Computed values

We ran r2SCAN meta-GGA on an O atom (bonded to 1 Ga and 2 Zn; 3.32 Å from the defect) at an O vacancy holding one H (charge -1; as H on metal; the missing O was bonded to 1 Ga and 3 Zn; nearest metals Ga at 1.8 Å, Zn at 2.6 Å, Zn at 2.6 Å, Zn at 2.7 Å and Ga at 2.8 Å) in amorphous GaZnO_x (Ga/Zn = 1/1) (remark: not checked against measurements; a learned potential made the glass; metals trap two of the electrons; includes a lasting rearrangement of the glass; without the cell's charged background, about 0.2 eV higher per unit of positive charge; with the core hole its sign may differ) and found that its initial-state O 1s core-level binding energy shift relative to the O average in the defect-free film is -0.16 eV and its defect-induced initial-state shift in the O 1s binding energy of the same atom is 0.05 eV.
When an O atom (bonded to 3 In and 1 Ga; 2.69 Å from the defect) at an O vacancy (charge 0; the missing O was bonded to 3 In and 1 Ga; nearest metals Ga at 1.8 Å, In at 2.0 Å, In at 2.0 Å, In at 2.8 Å and In at 3.6 Å) in amorphous InGaO_x (In/Ga = 1/2) is calculated with r2SCAN meta-GGA (remark: not checked against measurements; a learned potential made the glass; with the core hole its sign may differ), the initial-state O 1s core-level binding energy shift relative to the O average in the defect-free film is 0.22 eV and the defect-induced initial-state shift in the O 1s binding energy of the same atom is 0.10 eV.
When an O atom (neighbours Ga at 1.85 Å (which has 4 O), Ga at 1.87 Å (4 O), Ga at 1.97 Å (5 O)) (the higher in initial-state shift of 2 such) in amorphous Ga-Zn oxide (Ga:Zn = 2:1) (defect-free, quenched sample 3) is calculated with r2SCAN meta-GGA (remark: not checked against measurements; a learned potential made the glass), the initial-state O 1s core-level binding energy shift relative to the O average in the defect-free film is 0.67 eV.
When an O atom (bonded to 2 Ga and 1 Zn; to 2 Ga and 2 Zn without the defect; 2.70 Å from the defect) at interstitial H (charge -1; as a hydroxyl; nearest metals Zn at 2.4 Å, Ga at 2.4 Å, Ga at 2.6 Å, Ga at 2.8 Å and Zn at 3.1 Å) in amorphous phase of In-Ga-Zn-O with 1:3:6 cation stoichiometry is calculated with r2SCAN meta-GGA (remark: not checked against measurements; a learned potential made the glass; metals trap two of the electrons, and in HSE06 such forms are almost never as stable as charge +1; without the cell's charged background, about 0.2 eV higher per unit of positive charge; with the core hole its sign may differ), the initial-state O 1s core-level binding energy shift relative to the O average in the defect-free film is 0.09 eV and the defect-induced initial-state shift in the O 1s binding energy of the same atom is -0.96 eV.
We ran r2SCAN meta-GGA on an O atom (bonded to 3 In and 1 Zn; 2.69 Å from the defect) at interstitial H (charge +1; as a hydroxyl; nearest metals Ga at 2.3 Å, In at 2.5 Å, Zn at 2.5 Å, In at 2.8 Å and In at 3.4 Å) in amorphous InGaZnO4 (a-InGaZnO4) (remark: not checked against measurements; a learned potential made the glass; includes a lasting rearrangement of the glass; without the cell's charged background, about 0.2 eV higher per unit of positive charge; with the core hole its sign may differ) and found that its initial-state O 1s core-level binding energy shift relative to the O average in the defect-free film is -0.24 eV and its defect-induced initial-state shift in the O 1s binding energy of the same atom is -0.16 eV.
When an O atom (bonded to 3 In and 1 Ga; 2.70 Å from the defect) at an O vacancy holding two H (charge +2; as one H on metal and a hydroxyl; the missing O was bonded to 3 In and 1 Ga; nearest metals Ga at 1.8 Å, In at 2.2 Å, In at 2.5 Å, In at 2.8 Å and In at 3.6 Å) in amorphous phase of In-Ga-Zn-O with 10:1:1 cation stoichiometry is calculated with r2SCAN meta-GGA (remark: not checked against measurements; a learned potential made the glass; includes a lasting rearrangement of the glass; without the cell's charged background, about 0.2 eV higher per unit of positive charge; with the core hole its sign may differ), the initial-state O 1s core-level binding energy shift relative to the O average in the defect-free film is 0.11 eV and the defect-induced initial-state shift in the O 1s binding energy of the same atom is 0.06 eV.
We ran r2SCAN meta-GGA on an O atom (bonded to 2 In and 1 Ga; 3.50 Å from the defect) at interstitial H (charge -1; as a hydroxyl; nearest metals In at 2.6 Å, In at 2.6 Å, In at 3.0 Å, In at 3.0 Å and Ga at 3.2 Å) in amorphous InGaO_x (In/Ga = 3/1) (remark: not checked against measurements; a learned potential made the glass; it may ionize in a larger cell; metals trap two of the electrons, and in HSE06 such forms are almost never as stable as charge +1; includes a lasting rearrangement of the glass; without the cell's charged background, about 0.2 eV higher per unit of positive charge; with the core hole its sign may differ) and found that its initial-state O 1s core-level binding energy shift relative to the O average in the defect-free film is 0.09 eV and its defect-induced initial-state shift in the O 1s binding energy of the same atom is 0.03 eV.
We ran r2SCAN meta-GGA on an O atom (bonded to 1 In, 1 Ga and 2 Zn; 2.19 Å from the defect) at interstitial H (charge +1; as a hydroxyl; nearest metals Zn at 2.4 Å, Ga at 2.6 Å, Zn at 2.6 Å, Zn at 2.7 Å and In at 2.8 Å) in amorphous phase of In-Ga-Zn-O with 5:1:6 cation stoichiometry (remark: not checked against measurements; a learned potential made the glass; without the cell's charged background, about 0.2 eV higher per unit of positive charge; with the core hole its sign may differ) and found that its initial-state O 1s core-level binding energy shift relative to the O average in the defect-free film is 0.53 eV and its defect-induced initial-state shift in the O 1s binding energy of the same atom is 0.08 eV.